Calculated properties

LiScRhSb (F-43m), neutral rhodium on the lithium site, calculated in a cell of 64 atoms
functional: DFT (r2SCAN)
total magnetization of the cell: 2 Bohr magnetons
maximum site-projected spin moment: 0.822 Bohr magnetons

marrite (AgPbAsS3), substitutional iodine impurity at the sulfur site (3-fold site), substituted fraction x = 1/12
functional: hybrid DFT (HSE06)
remark: doubtful: it includes the strain energy of another functional's geometry
energy of substitution: 0.7 eV

Mo2VSnS8 (P3m1), substitutional bismuth impurity at the molybdenum site (site 1 of 2), substituted fraction x = 1/6
functional: SOGGA
remark: doubtful: it includes the strain energy of another functional's geometry
energy of substitution: 4.7 eV

PdSnF6 (P-31c), substitutional indium impurity at the palladium site, substituted fraction x = 1/6
functional: optB88-vdW
remark: doubtful: it includes the strain energy of another functional's geometry
energy of substitution: -4.6 eV

Zr3IrRhAuZn3 (P3), substitutional indium impurity at the iridium site, substituted fraction x = 1/6
functional: DFT (r2SCAN)
a-axis lattice constant: 7.307 Å
length of lattice vector c: 3.392 Å
doped-site bond distance d_avg, averaged over the 9 nearest neighbours: 2.883 Å
change in cell volume per atom: 0.913 %

Mo2Ru3Si3Ge2 (P2/m), neutral molybdenum vacancy, 30-atom cell, chemical potentials of the pure elements
functional: r2SCAN+SOC
remark: doubtful: it includes the strain energy of another functional's geometry
defect formation energy: 0.5 eV

wurtzstannite Cu2ZnSnS4, substitutional chlorine impurity at the sulfur site (site 3 of 3), substituted fraction x = 1/16
functional: r2SCAN+rVV10
total magnetization of the cell: 1 Bohr magnetons
maximum site-projected spin moment: 0.165 Bohr magnetons

rutile MgF2 (P42/mnm), (101) facet, 12.8 Å thick layer
functional: DFT (LDA)
remark: doubtful: it includes the strain energy of another functional's geometry
surface energy σ: 1.0 J/m^2

TiRhSi (Pnma), (100) facet, 12.4 Å thick layer
functional: rev-vdW-DF2
calculated Eg: 0.0 eV

YIn3Te4 (R-3m), neutral indium vacancy (site 2 of 2), 32-atom cell, chemical potentials of the pure elements
functional: DFT (r2SCAN)
defect formation energy: 0.1 eV

ordered Sn0.4375Si0.0625Ge0.5 (P1), neutral germanium vacancy (site 6 of 8), 32-atom cell, chemical potentials of the pure elements
functional: DFT (PBEsol)
remark: doubtful
defect formation energy: 1.8 eV

ordered InP0.25As0.25Sb0.5 (P3m1)
functional: DFT (PBEsol)
Hill shear modulus: 22.10 GPa
isotropic Young's modulus in the Voigt–Reuss–Hill (VRH) scheme: 57.71 GPa
elastic stiffness c11: 79.84 GPa
elastic stiffness c12: 38.05 GPa
elastic stiffness c13: 28.07 GPa
elastic stiffness c33: 98.05 GPa